{"formula": "HfSnS4", "sg": "Imma", "xc": "DFT-r2SCAN", "lattice constant a [Å]": 7.313, "lattice constant b [Å]": 7.351, "lattice constant c [Å]": 10.53, "density [g/cm³]": 4.993, "mean distance to the nearest neighbour [Å]": 2.554}
{"formula": "Pb2Zn5STe6", "sg": "R3m", "xc": "SevenNet-0+D3(BJ) (machine-learned potential)", "remark": "without LO-TO splitting", "top optical phonon [cm⁻¹]": 264}
{"formula": "AgLiSb2F12", "sg": "R-3m", "case": "at 10 GPa", "xc": "DFT-PBEsol", "change in volume [%]": -16.18}
{"formula": "strontium chromium fluoride (SrCr2F10)", "sg": "C2", "xc": "PBE+U", "net moment [μB per atom]": 0.00}